Within B3LYP-D4/C-PCM, the third transition state in the aqueous cleavage of the Ta-O bond of TaO(OH)2-OTaO(OH)2 (a cluster model of Ta2O5) by H3PO4 (3 further explicit waters, etchant at 1 mol/L, a path on which the metal first binds the new group; at this point: Ta-O breaks) is found to have an imaginary frequency (absolute value) of 96 1/cm.
Within rev-vdW-DF2, the forward step from cyclo[CCHCH₂CH₂CHCHCHCH]* to cyclo[CCHCH₂CHCHCHCHCH]* + H* on the Al/Cu-terminated (101) surface of θ-CuAl₂ (remark: the barrier may be too low, as DFT didn't follow the whole path) is found to have a C–H distance in the transition state, breaking bond of 1.73 Å, a ν_imag of the transition state (magnitude, slab frozen) of 519 1/cm, a q_ads(TS), net Bader charge of -1.83 e and a zero-point vibrational energy correction to the forward reaction barrier of -0.18 eV.
The reaction Br(surface) + HF(g) → F(surface) + HBr(g) on partially F-substituted Si(100)-(2×1):Br (one Br per dimer atom, 3.4 Br nm⁻² exchanged for F) (lateral cell area of 1.18 nm²) was studied in RPBE//r²SCAN+rVV10 (remark: r2SCAN+rVV10 missed its lab check on metals), where its mean ΔE_rxn from zero up to this coverage equals -0.33 eV and its mean reaction energy between 1.7 nm⁻² and this coverage equals -0.29 eV.
Within DFT-r2SCAN, an O atom (bonded to 4 In; 3.52 Å from the defect) at interstitial H (charge -1; as a hydroxyl; nearest metals In at 2.5 Å, In at 2.6 Å, In at 2.8 Å, In at 2.9 Å and In at 3.0 Å) in In₂O₃ in the amorphous state (remark: not checked against measurements; a learned potential made the glass; it may ionize in a larger cell; metals trap two of the electrons, and in HSE06 such forms are almost never as stable as charge +1; includes a lasting rearrangement of the glass; without the cell's charged background, about 0.2 eV higher per unit of positive charge; with the core hole its sign may differ) is found to have an initial-state contribution to the O 1s binding energy shift from the average over O atoms in the defect-free film of 0.46 eV and an O 1s binding energy shift in the initial-state approximation, relative to the same atom without the defect of -0.12 eV.
Within DFT-PBEsol, the band of the rock of CH3 bonded to Mo and Si (mixed with the rock of CH3 bonded to Si; the higher in wavenumber of 2 such; one mode per cell) at the reacting site before the step F* + SiMe3* → SiMe3F (earlier: SiMe3F dissociates at its bond to F) on clean Mo(110) surface (lateral cell size 1.1 nm²) (remark: not checked against measurements) is found to have an infrared intensity per cell for polarization perpendicular to the surface of 29 km/mol.
Within G0W0@ωB97X-D3(BJ)//ωB97X-D3(BJ), gaseous MoCp2H (name: bis(cyclopentadienyl)hydridomolybdenum) (remark: not checked against measurements) is found to have a BE of occupied level 7 (levels counted from the highest, degeneracies grouped) of 9.7 eV, a BE of occupied level 8 (levels counted from the highest, degeneracies grouped) of 9.8 eV, a BE of occupied level 9 (levels counted from the highest, degeneracies grouped) of 12.3 eV, a BE of occupied level 10 (levels counted from the highest, degeneracies grouped) of 13.1 eV, a BE of occupied level 11 (levels counted from the highest, degeneracies grouped) of 13.7 eV and a BE of occupied level 12 (levels counted from the highest, degeneracies grouped) of 13.8 eV.
an orthorhombic (Pca2_1) Hf₀.₅Zr₀.₅O₂(001) ferroelectric capacitor with N-terminated TiN(111) electrodes at zero bias (8 cation planes thick, ordered alloy, rock-salt TiN strained to fit the film, abrupt single-domain model, polarization counted from cubic fluorite, with 1 O added for each outermost cation at its top interface, polarized away from the top interface) was studied in r²SCAN+rVV10 (remark: not checked against measurements), where its average out-of-plane polar off-centering of cations relative to anions in the bulk equals 0.29 Å.
Within optB88-vdW//rev-vdW-DF2, SiF₃CH₃(ads) → SiF₂CH₃(ads) + F(ads) on Ti₅Si₃(0001) with mixed Si/Ti termination (remark: not checked against measurements; the program warned about an electronic state) is found to have a reaction energy with each species adsorbed separately of -1.48 eV.
Within DD-PBE0 on HSE06 geometries, Sc on Hf's site next to Ti on Hf's site in monoclinic HfO2 (space group P21/c) (charge 0, spin 1/2, about C1 symmetry, nucleus: Sc with 7 O at 2.12 to 2.32 Å, part of the defect, 2.19 Å from the atom with the most spin) (remark: a lower, rearranged state exists) is found to have a site spin magnetisation (Voronoi-cell integration) of -0.008 electrons.
AlP (F-43m) with Te on 6.25% of the P sites (1.5×10²¹ cm⁻³) (periodic array of neutral dopants, at the undoped r2SCAN lattice, no spin-orbit coupling) was studied in LAK on r²SCAN geometries (remark: the same calculation in HSE06 missed its lab check), where its EF relative to the VB edge equals 2.789 eV, its electron optical effective mass equals 0.462 m_0 and its bare plasma energy equals 2.13 eV.
In vacancy with added H near the amorphous HfO₂/amorphous In₂O₃ interface (0.8 Å deep in a-In₂O₃, measured from interface 1) was studied in DFT-HSE06 (remark: one site in one model; not checked against measurements), where its energy gain on capture of a free H atom (positive if bound) without change of the charge state +1 equals 4.22 eV, its energy gain on capture of a free H atom (positive if bound) without change of the charge state -1 equals 4.56 eV, its energy gain on capture of a free H atom (positive if bound) without change of the charge state -2 equals 5.24 eV and its detachment energy of hydrogen as a free atom when the Fermi level lies at the conduction band edge of amorphous In₂O₃ equals 4.23 eV.
Within ωB97M-V/C-PCM//B3LYP-D4, the aqueous cleavage of the Si-O bond of Si(CF3)(OH)2-OSiH3 (a cluster model of a low-k film or a silane's monolayer) by OH⁻ (3 further explicit waters, etchant at 1 mol/L, an alternative to the lowest path found, associative path) (remark: this method missed its lab check) is found to have a maximum Gibbs energy rise from the reactants or any minimum to a later transition state at 25 °C of 49.3 kJ/mol.
The band of the symmetric Ta-C stretch of CH bonded to two C and two Ta (the lower in wavenumber of 2 such; 2 modes per cell) at the reacting site after the step RuCp2 → Ru(C5H5)* + C5H5* on clean Ta(110) surface (lateral cell size 1.2 nm²) was studied in DFT-PBEsol (remark: not checked against measurements; the product may have lower forms), where its infrared intensity per cell for polarization perpendicular to the surface equals 0.0 km/mol.
The band of the antisymmetric C-H stretch of CH3 bonded to N (the lower in wavenumber of 2 such; 7 modes per cell) at the reacting site after the step Mg-O-H* + Hf(NMe2)4 → Mg-O-Hf(NMe2)3* + HNMe2 (earlier: MgCp2 binds at O-H and loses Cp as CpH, then H2O replaces the grafted group's Cp with OH, releasing CpH) on α-cristobalite SiO₂(101) surface with 4.9 single silanol groups per nm² (lateral cell size 1.6 nm²) was studied in rev-vdW-DF2 (remark: the product may have lower forms), where its average bond length for the stretching mode equals 1.110 Å.
Within RPBE//r²SCAN+rVV10, the removal of one surface atom as Ag(g) on initially clean Ag(111) after adsorption of 1.2 O atoms per nm² (lateral cell area of 0.86 nm²) (remark: not checked against measurements; an upper bound) is found to have a ΔE_removal at the most favorable site found, with any ligands drawn from the surface of 2.43 eV.
Within DFT-PBEsol, randomly placed Rh atoms on Cu sites in Cu (space group Fm-3m) (2.9 per 100 lattice sites) is found to have a shortest Rh–Rh distance of 2.58 Å, a smallest separation between any rhodium atom and its nearest copper neighbour of 2.53 Å and a shortest Cu–Cu distance of 2.48 Å.
Within DFT-r2SCAN, a Zn atom (bonded to 4 O; 3.67 Å from the defect) at an O vacancy holding one H (charge +1; as H on metal; the missing O was bonded to 1 In, 1 Ga and 2 Zn; nearest metals Zn at 1.8 Å, Zn at 1.9 Å, In at 2.2 Å, Ga at 2.3 Å and Zn at 3.4 Å) in In-Ga-Zn oxide (amorphous, 2:1:3 metal atomic ratio) (remark: such values missed their lab check; a learned potential made the glass) is found to have a C_Q (e²qQ/h) of ⁶⁷Zn of -29.5 MHz and an electric-field-gradient (EFG) asymmetry η of 0.59.
An ordered alloy with Ga substituting for 1 of 16 Ge atoms in Ge (space group Fd3̄m) (Ge₁₅Ga (F4̄3m), uncharged cell, pure shear stress on (111) along [112̄], other stresses zero) was studied in DFT-r2SCAN, where its bond distance r_Ge–Ga (bond with the largest elongation, shear strain 17.5%) equals 2.469 Å, its bond distance r_Ge–Ga (bond with the largest elongation, shear strain 21%) equals 2.483 Å, its bond distance r_Ge–Ga (bond with the largest elongation, shear strain 24.5%) equals 2.501 Å, its bond distance r_Ge–Ga (bond with the largest elongation, shear strain 28%) equals 2.517 Å, its bond distance r_Ge–Ga (bond with the largest elongation, shear strain 31.5%) equals 2.535 Å and its bond distance r_Ge–Ga (bond with the largest elongation, shear strain 35%) equals 2.552 Å.
Within DFT-PBEsol, AlP (space group F4̄3m) ([111] tensile deformation with full transverse and shear relaxation) (remark: the same calculation in r2SCAN missed its lab check) is found to have an ideal tensile strength (first maximum of the true stress) of 17.7 GPa.
Pd on Zn's site in wurtzite ZnO (space group P63mc) (charge -1, spin 1/2, about Cs symmetry, nucleus: O with 3 Zn at 1.93 Å and 1 Pd at 2.31 Å, 2.31 Å from the atom with the most spin) was studied in DFT-HSE06, where its a_iso(¹⁷O) equals -49.8 MHz, its A_dip(¹⁷O) (A∥ = A_iso + 2A_dip) equals -11.4 MHz, its ¹⁷O nuclear quadrupole coupling e²Qq/h equals 1.48 MHz, its EFG asymmetry (Vxx − Vyy)/Vzz equals 0.30, its site spin magnetisation (Voronoi-cell integration) equals 0.066 electrons and its site-projected net spin of s character (PAW sphere) equals 0.006 electrons.
The Ag interstitial (Agᵢ) in rhombohedral LaAlO₃ was studied in DFT-HSE06, where its nearest-neighbour Ag–O distance, charge state +3 equals 1.94 Å, its nearest-neighbour Ag–O distance, charge state +2 equals 2.04 Å and its nearest-neighbour Ag–O distance, charge state +1 equals 2.14 Å.
Within r²SCAN+rVV10//rev-vdW-DF2, dissociation of adsorbed Al(CH₃CH(CH₂)CH₃)2(EtCp) into Al(CH₃CH(CH₂)CH₃)2* and EtCp* on Al/Ru-terminated RuAl(110) (remark: this method puts whole depositions too far uphill; an adsorbate's ring lies on the surface, and has nearly left its metal; the slab's lower magnetic state isn't used) is found to have a reaction energy with each species adsorbed separately of -0.38 eV.
The reaction O-H* + InEt3 → O-InEt2* + C2H6 (first ligand exchange) on hydroxylated rutile SnO₂(110) at terminal and bridging OH coverages of 4.7 and 4.7 per nm² (1.29 nm² slab cell) was studied in HSE06-D3(BJ)//r²SCAN+rVV10 (remark: not checked against measurements; charge probably enters the slab's conduction band, so it's sensitive to the k-mesh and method; sensitive to the slab's thickness), where its E_ads before reaction (negative = bound) equals -1.11 eV.
Within DLPNO-CCSD(T)/CBS//B3LYP-D4 plus ωB97M-V/SMD solvation, Si-H cleavage by OH⁻(aq) in SiH(SiH₃)(OH)-H (cluster model for Si) (3 added explicit waters, c(etchant) = 1 mol/L, along the associative path) (remark: this method missed its lab check) is found to have a ΔGRC relative to isolated reactants (T = 25 °C) of -14.2 kJ/mol, a ΔG_TS1 relative to the sum of the isolated reactants (Si–O bond making, T = 25 °C) of 41.5 kJ/mol, a Gibbs free energy at 25 °C of adduct intermediate Int1 referenced to the infinitely separated reactants of 18.3 kJ/mol, a G(TS2) − G(separated reactants) for the Si–H bond-breaking step at 25 °C of 46.4 kJ/mol, a ΔG of the second intermediate vs. separated reactants (bond broken, new group bound to the center, 25 °C) of 22.7 kJ/mol and a free energy of the product complex with respect to the isolated reactants at 25 °C of -85.4 kJ/mol.